Calculated properties

Cs3MoNaO8W [P3m1, no. 156]
functional: mTASK
calculated electronic band gap: 6.03 eV

Ir7NiTa4 [C2/m, no. 12], +2% biaxial strain in (001), no Poisson relaxation
functional: OFR2
calculated electronic band gap: 0.00 eV

Ba2H6Os [Fm-3m, no. 225]
functional: DFT (PBEsol)
calculated electronic band gap: 1.87 eV

FeGa2Si [P63/mmc, no. 194], -2.4% biaxial strain parallel to (0001)
functional: HISS
calculated electronic band gap: 0.00 eV